NaLiTaNbO6 (R3), +3.6% [0001] uniaxial strain by HSE06@PBE -> computed E_gap 6.22 eV
GeSi3O8 (C2/m), +1% uniaxial strain along [001] by DFT-PBEsol -> hole effective mass (harmonic mean over directions) 1.274 m₀, E_strained − E_unstrained 0.642 meV atom⁻¹, tension-positive uniaxial stress 2.668 GPa
Ti2CSi (Pmmn), pressurized to 3 GPa by DFT-PBE -> average DOS within approximately ±0.2 eV of the Fermi level 0.380 states/eV per atom
zirconium silicate (P2), lattice parameters set to TiSiO4 values by DFT-r2SCAN -> electron effective mass m* 0.88 m₀
NbMoS2Se2 (P3m1) by DFT (LDA) (remark: doubtful: it includes the strain energy of another functional's geometry) -> ΔHf -0.97 eV/atom
AgMn2TlO4 (P6_3/mmc) by PBE+U -> average volume per atom 14.1 Å³ per atom
TaVMo2Se8, sheet by HSE03 -> computed E_gap 0.00 eV
2H-ScCuO2 (P6_3/mmc), +1.6% biaxial strain in (0001), no Poisson relaxation by DFT-PBE -> mean nearest-neighbor separation 1.930 Å, shortest Sc–X distance (X in the first shell) 2.158 Å, maximum first-shell bond length around scandium 2.158 Å
PbZnSeTe (P3m1) by DFT-PBEsol -> electron effective mass m* 0.31 m₀
MnFe2NiO6 (P-1) by DFT-r2SCAN -> net magnetic moment μ 0.10 μB/atom
GaAl2Sb2As (Imm2), (001) in-plane biaxial strain of +1% by DFT-r2SCAN -> cell parameter a 4.297 Å, cell length b 12.87 Å, c lattice constant 5.940 Å, mass per unit volume 4.470 g cm⁻³, mean nearest-neighbor separation 2.545 Å, shortest Ga–X distance (X in the first shell) 2.539 Å
Sn5Si3 (P3m1), -0.75% biaxial strain in the (0001) plane by PW91 -> average volume per atom 30.1 Å³ per atom
GeVCO5 (P3_1) by PBE+U -> cell parameter a 6.753 Å, c lattice constant 6.357 Å
wurtzite SiGe (P63mc), +2% biaxial strain in the (0001) plane by DFT-HSE06 -> computed E_gap 0.74 eV [measured: Si0.5Ge0.5 (alloy, amorphous): optical gap 1.45 eV (film, hydrogenated a-Si,Ge:H, about 50 at.% Ge, glow discharge, Tauc plot)]
LuGe2TaO6 (Fm-3m) by DFT-r2SCAN (remark: doubtful) -> hole effective mass (harmonic mean over directions) 1.624 m₀
CdCuS2 (R3m) by PET-OMat-S (machine-learned potential) -> elastic modulus C44 12.11 GPa, VRH Poisson's ratio 0.391, longitudinal sound velocity vl (polycrystalline) 4.190 km/s, transverse acoustic velocity vT in polycrystalline form 1.772 km/s, elastic Debye temperature θD 214.5 K
TiNbCo6 (P4/mmm), +0.75% biaxial strain in the (001) plane by PET-OMat-S (machine-learned potential) -> E_strained − E_unstrained 1.017 meV atom⁻¹, average of the two in-plane principal stresses (tension taken as positive) 1.820 GPa
Mo4Se5Te3 (Pm) by optB88-vdW (remark: doubtful: it includes the strain energy of another functional's geometry) -> ΔHf -0.49 eV/atom
Pt2NiGe2 (Amm2), pressurized to 7.5 GPa by PET-OMAD-S (machine-learned potential) -> average volume per atom 14.3 Å³ per atom
Au3Cu3Sn5In (P3m1) by DFT-r2SCAN -> average volume per atom 20.7 Å³ per atom
MgCdZn2Te4 (Pm) by HSE06@PBE -> computed E_gap 1.92 eV
SnSi5C6 (P3m1), under uniaxial strain of +3% in the [11-20] direction, other dimensions fixed by DFT-PBE -> hole effective mass (harmonic mean over directions) 0.619 m₀
LiAlCo4Se8 (F-43m) by DFT-PBEsol -> lowest zone-center optical phonon frequency (negative if imaginary) 97.50 cm^-1
M'-YTaO4 (P2/c), -1.2% biaxial strain in the (010) plane by DFT-PBEsol -> E_strained − E_unstrained 4.165 meV atom⁻¹, average of the two in-plane principal stresses (tension taken as positive) -4.362 GPa